Simulation summary

crystal, space group, system, functional, remark, magnetic moment [μB per atom]
VReS2Te2, P-6m2, lattice fixed to that of MoReS2Te2, vdW-DF-C09, -, 0.11
Y12Ni6In, Im-3, -, PBE, -, 0.00
MoFe, Cmme, [100] axis strained uniaxially by -1%, PBEsol, -, 1.05
thortveitite-type manganese pyrovanadate, -, +2% (100) biaxial strain, PBE, -, 0.91
Ni4TiPbO8, F-43m, -, r2SCAN, not the ground state, 0.57
HfNbCrN3, P3m1, +2% uniaxial strain along [0001], PBEsol, -, 0.38
H12CuSnN2O6, P-1, +3% (100) biaxial strain, PBEsol+D3, -, 0.05
Ti2CrMoAl12, P4/mmm, "+2.25% uniaxial strain along [100], other dimensions held", r2SCAN, -, 0.13
SbVSe4, P-6m2, -, PBE+D3(BJ), -, 0.15
V3Al, Pm-3n, "AFM, alternating (111) planes", PBEsol, -, 0.00
Fe4Co2PtNi, C2/m, +2% (001) biaxial strain, PBE, -, 1.86
Co3ZnN, Pm-3m, -, PBE, -, 0.58